Calculated properties

crystal	case	theory	remark	log10(net TOF / s⁻¹) at 150 °C, without competing reactions	log10(net TOF / s⁻¹) at 250 °C, without competing reactions	log10(net TOF / s⁻¹) at 350 °C, without competing reactions
a-HfO2 (6.7 OH/nm²)	reaction Hf(NEtMe)4 → HfC12H32N4(H)* (in which the surface's O-H bond parts, with what it took from the surface in brackets; Hf(NEtMe)4 = tetrakis(ethylmethylamido)hafnium) at a full inhibitor layer of acetylacetone (enol) (bound by Hacac + OH* → C5H7O2* + H2O; 3.3 per nm²), cell footprint 1.19 nm², gas pressure set to 10 Pa	transition-state theory on r2SCAN+rVV10	not checked against measurements; a product has no bond to the surface, and might desorb; crowded by its periodic images; one patch of a glass that a learned potential made; the product can fall back, so it assumes a further step that takes 1 s; with estimated vibrations	-25.8	-24.4	-23.4